Calculated properties

rhombohedral lanthanum aluminate, Va_O-Hf_Al associate, global-minimum configuration found for each charge state by r2SCAN (remark: rough, as the host's stress is far from linear; not checked against measurements) -> linear pressure coefficient of ε(+1/0) − E_VBM 1 meV/GPa, pressure dependence of the (+1/0) level depth below E_C, d(E_C − E_T)/dP -7 meV/GPa